amorphous phase of In-Ga-Zn-O with 2:3:1 cation stoichiometry, O atom (of a hydroxyl; neighbours Ga at 1.91 Å (which has 4 O), Ga at 1.98 Å (5 O), In at 2.50 Å (6 O); H at 0.983 Å; 0.98 Å from the defect) at interstitial H (charge +1; as a hydroxyl; nearest metals Ga at 2.4 Å, Ga at 2.5 Å, Ga at 2.8 Å, Ga at 2.8 Å and In at 3.2 Å), 1 eV broadening, energy scale calibrated to ZnO's measured peak / r2SCAN with a full core hole (remark: such values missed their lab check; a learned potential made the glass) / onset of the O K-edge absorption (where the cross-section reaches 0.25 Mb) 534.59 eV / centroid of the O K-edge absorption (over 528 to 548 eV) 539.86 eV / peak energy of the O K-edge absorption (1st of 2 peaks) 537.3 eV / peak energy of the O K-edge absorption (2nd of 2 peaks) 540.2 eV
amorphous phase of In-Ga-Zn-O with 1:4:1 cation stoichiometry, O atom (neighbours Ga at 1.85 Å (which has 4 O), Ga at 1.88 Å (4 O), Ga at 1.89 Å (5 O); 3.83 Å from the defect) at an O vacancy (charge +2; the missing O was bonded to 1 In and 2 Ga; nearest metals Ga at 2.1 Å, In at 2.1 Å, Ga at 2.6 Å, Ga at 3.0 Å and In at 3.5 Å), 1 eV broadening, energy scale calibrated to ZnO's measured peak / LAK with a full core hole on r2SCAN geometries (remark: such values missed their lab check; a learned potential made the glass) / onset of the O K-edge absorption (where the cross-section reaches 0.25 Mb) 532.98 eV / centroid of the O K-edge absorption (over 528 to 548 eV) 539.03 eV / peak energy of the O K-edge absorption (1st of 3 peaks) 535.0 eV / peak energy of the O K-edge absorption (2nd of 3 peaks) 538.6 eV / peak energy of the O K-edge absorption (3rd of 3 peaks) 543.2 eV
a-InGaZnO4 cooled at a rate of 3 × 10¹² K/s, O atom (neighbours Ga at 1.83 Å (which has 4 O), Zn at 1.97 Å (5 O), In at 2.15 Å (5 O)), defect-free, quenched sample 6, 1 eV broadening, energy scale calibrated to ZnO's measured peak / r2SCAN with a full core hole (remark: such values missed their lab check; a learned potential made the glass) / onset of the O K-edge absorption (where the cross-section reaches 0.25 Mb) 532.02 eV / centroid of the O K-edge absorption (over 528 to 548 eV) 538.50 eV / peak energy of the O K-edge absorption (1st of 2 peaks) 535.3 eV / peak energy of the O K-edge absorption (2nd of 2 peaks) 543.0 eV
amorphous In-Ga-Zn oxide (In:Ga:Zn = 3:2:1), O atom (of a hydroxyl; neighbours Ga at 1.95 Å (which has 4 O), In at 2.20 Å (5 O), In at 2.35 Å (6 O); H at 0.990 Å; 0.99 Å from the defect) at interstitial H (charge +1; as a hydroxyl; nearest metals Ga at 2.4 Å, In at 2.5 Å, In at 2.8 Å, In at 2.9 Å and In at 3.0 Å), 1 eV broadening, energy scale calibrated to ZnO's measured peak / r2SCAN with a full core hole (remark: such values missed their lab check; a learned potential made the glass) / onset of the O K-edge absorption (where the cross-section reaches 0.25 Mb) 533.93 eV / centroid of the O K-edge absorption (over 528 to 548 eV) 539.56 eV / peak energy of the O K-edge absorption (the only peak) 537.1 eV